{"formula": "α-beryllium monoxide", "case": "As-for-O substitution, 1 × 10²⁰ cm⁻³ neutral defects, each with 1 unpaired spin", "xc": "PBEsol (partly with r²SCAN force constants) + T-matrix and Boltzmann transport", "remark": "the same calculation in r2SCAN missed its lab check; leaves out scattering by the defect's spin or reorientation; from a small supercell, whose images affect the defect strongly; rough, as an atom is too loosely held to be harmonic", "phonon thermal conductivity normal to the c-axis at 300 K [W/(m·K)]": 98.3, "lattice thermal conductivity along the c axis at 300 K [W/(m·K)]": 117}
{"formula": "ZB indium monoarsenide", "case": "interstitial Al atom, +3 charge state, 1 × 10²⁰ defects per cm³, excluding phonon scattering by free carriers", "xc": "HSE06 (partly with r²SCAN force constants) + T-matrix and Boltzmann transport", "remark": "the same calculation in r2SCAN missed its lab check on dopants that give free carriers; the defect's scattering is probably a little low", "lattice thermal conductivity κL at 300 K for a boundary mean free path of 20 nm [W/(m·K)]": 2.36, "lattice thermal conductivity κL at 300 K for a boundary mean free path of 100 nm [W/(m·K)]": 4.41, "lattice thermal conductivity κL at 300 K for a boundary mean free path of 1000 nm [W/(m·K)]": 8.90}
{"formula": "IGZO", "sg": "R3m", "case": "K-for-In substitution, ordered structure, charge state -2, phonon-carrier scattering neglected, defect concentration 1×10²⁰ cm⁻³, directionally averaged", "xc": "HSE06 (partly with r²SCAN force constants) + T-matrix and Boltzmann transport", "remark": "the same calculation in r2SCAN missed its lab check on dopants that give free carriers; the defect's scattering is probably a little low; the real, disordered material conducts heat much less well", "lattice thermal conductivity at 300 K with defect scattering from force-constant changes only [W/(m·K)]": 20.0}
{"formula": "monoclinic gallium sesquioxide", "case": "C-for-O substitution, 3-coordinated O site (two tetrahedral Ga neighbors), q = -1, 1 unpaired electron(s), free-carrier scattering excluded, 1e20 cm^-3, isotropic average", "xc": "PBEsol (partly with r²SCAN force constants) + T-matrix and Boltzmann transport", "remark": "the same calculation in r2SCAN missed its lab check on dopants that give free carriers; the defect's scattering is probably a little low; leaves out scattering by the defect's spin or reorientation", "lattice thermal conductivity κL at 300 K for a boundary mean free path of 20 nm [W/(m·K)]": 5.49, "lattice thermal conductivity κL at 300 K for a boundary mean free path of 100 nm [W/(m·K)]": 8.87, "lattice thermal conductivity κL at 300 K for a boundary mean free path of 1000 nm [W/(m·K)]": 13.3}